1. ZnSnSSe (R3m), two-dimensional (2D) nanosheet, layer count 3: rev-vdW-DF2 calculated minimum direct band gap 1.171 eV
2. Sn$_3$TiSe$_8$ (P2/m): LDA calculated band gap 0.0 eV
3. HfTeS$_2$ (P2$_1$/m), two-dimensional (2D) nanosheet, 1-layer slab: optB88-vdW (remark: doubtful) electronic density of states near the Fermi level (within about 0.2 eV) 0.116 states/eV per atom
4. nickel oxide (R$\bar{3}$m), Fe on the Ni site, sublattice concentration 1/14: PBEsol unit-cell parameter a 2.923 Å, c-axis lattice parameter 7.142 Å, ⟨d⟩ from the doped site to its 6 NNs 2.075 Å, lattice volume change on a per-atom basis 0.773 %
5. Heusler AlAu$_2$Mn(1 1 0) surface, 9.0 Å slab: LDA electronic density of states near the Fermi level (within about 0.2 eV) 0.489 states/eV per atom, spin polarization P close to the Fermi level -29.44 %, largest atomic spin magnetic moment 4.122 Bohr magnetons
6. Ga$_2$InN$_3$ (P3m1), Mn on the Ga site (site 1 of 4), sublattice concentration 1/12: r2SCAN (remark: doubtful: it includes the strain energy of another functional's geometry) substitution energy 1.1 eV
7. ordered Mg$_{0.5}$Zn$_{0.5}$Se (P3m1), neutral Zn-site vacancy (site 1 of 3), 36-atom simulation cell: PBEsol+D3(BJ) (remark: doubtful: the moment doesn't fit the electron count, so bands are partly filled on this k-mesh) cell spin magnetic moment 1.826 Bohr magnetons, largest atomic spin magnetic moment 0.204 Bohr magnetons
8. ordered Sc$_{0.5}$Ga$_{0.25}$Al$_{0.25}$N (Cm): LDA effective mass of electrons 0.38 m_e
9. CuO (P42/mmc), (101) surface, 10.2 Å film: r2SCAN surface energy σ 0.8 J/m²
10. rutile magnesium fluoride, neutral Mg-site vacancy, 24-atom simulation cell: PBE cell spin magnetic moment 2 Bohr magnetons
11. Ca2N (R-3m), (11-20) surface, 3.6 Å film: WC (remark: doubtful: it includes the strain energy of another functional's geometry) surface energy σ 0.8 J/m²
12. IrBaSrO$_4$ (I4mm): PBE (remark: doubtful) electronic density of states near the Fermi level (within about 0.4 eV) 0.421 states/eV per atom, spin polarization P close to the Fermi level -12.87 %, largest atomic spin magnetic moment 0.213 Bohr magnetons
13. cubic K2PtBr6 (Fm-3m), (111) surface, 17.3 Å film: PET-MAD-S 1.6 (machine-learned potential) surface energy σ 0.1 J/m²
14. Hg$_2$Mg(1 1 0) surface (I4/mmm), 5.5 Å slab: PBEsol calculated band gap 0.0 eV [observed: bulk Hg2Mg (tI6 (MoSi2), I4/mmm): band gap = 0 eV (a metal, no gap)]
15. gallium nitride, S on the N site, doped at 1 in 18, biaxially strained by -0.75% in the (0001) plane: LDA (remark: doubtful: it includes the strain energy of another functional's geometry) substitution energy 2.9 eV
16. magnesium alanate, neutral Al-site vacancy in a sheet, 44-atom simulation cell: r2SCAN cell spin magnetic moment 3 Bohr magnetons, largest atomic spin magnetic moment 0.685 Bohr magnetons
17. SrC$_2$N$_2$S$_2$ (C2/c): PET-OMat-S (machine-learned potential) heat of formation -0.5 eV per atom
18. ordered In$_{0.25}$Ga$_{0.5}$Al$_{0.25}$Sb$_{0.5}$As$_{0.5}$ (Cm): PBE highest Γ-point phonon frequency of the simulation cell 338.2 cm^-1, ΔE$_{mix}$ vs. Cm InGa$_2$AlSb$_4$ and Cm InGa$_2$AlAs$_4$ 19.17 meV atom⁻¹
19. LiLa2RuO6 (P21/c), (010) surface, 11.6 Å film: r2SCAN+D3(BJ)-ATM (remark: not the ground state) net magnetic moment μ 0.3 μB/atom
20. aluminum arsenide(1 1 0) surface, 4.1 Å slab: r2SCAN+rVV10 ionization potential (IP) 5.9 eV [observed: AlAs (F-43m): ionisation energy = 6 eV]
21. Co4HfZrSi4 (C2/m), (010) surface, 5.6 Å film: PW91 electronic density of states near the Fermi level (within about 0.2 eV) 1.057 states/eV per atom
22. BiSb$_3$Se$_6$ (Cm), neutral Bi antisite on the Sb site (site 3 of 3), 30-atom simulation cell: RPBE+D3 calculated HOMO-LUMO gap 0.124 eV
23. ordered Ga$_{0.5}$Al$_{0.5}$N(11$\bar{2}$0) surface (P3m1), 4.7 Å slab: PBE (remark: doubtful: it includes the strain energy of another functional's geometry) surface energy σ 2.1 J/m²
24. Ca4BiAs (I4mm), Ni substituting for As, 1 in 5: PBEsol (remark: doubtful) cell spin magnetic moment 0.107 Bohr magnetons, largest atomic spin magnetic moment 0.010 Bohr magnetons
25. InTeI, Sb on the Te site in a sheet, doped with 12.5% antimony: HSE06@PBE (remark: doubtful) cell spin magnetic moment 1 Bohr magnetons
26. CdI2-type cobalt dioxide: r2SCAN+D3(BJ) net magnetic moment μ 0.3 μB/atom
27. Fe2AlO4 spinel (Fd-3m): PET-OMat-S (machine-learned potential) atomic volume 10 A^3/atom
28. CsRbGeF6 (F-43m), (110) surface, 6.4 Å film: HSE06@PBE ionization potential (IP) 9.9 eV
29. Al$_4$CuTi (I$\bar{4}$m2), neutral Cu-site vacancy, 24-atom simulation cell: PBEsol electronic density of states near the Fermi level (within about 0.4 eV) 0.448 states/eV per atom
30. ordered Si$_{0.5}$Ge$_{0.5}$ (P2$_1$), neutral Ge-site vacancy (site 5 of 8), 32-atom simulation cell: r2SCAN average outward breathing displacement of the defect's nearest neighbours -0.193 Å, largest host-atom relaxation distance 0.317 Å
31. Sn2Ge2SSe3 (Pm), sheet, 1 layer: rev-vdW-DF2 (remark: doubtful) ionization potential (IP) 4.9 eV
32. SnNiCuAg(1 1 0) surface (F$\bar{4}$3m), 6.7 Å slab: MACE-MPA-0 (machine-learned potential) surface energy σ 0.8 J/m²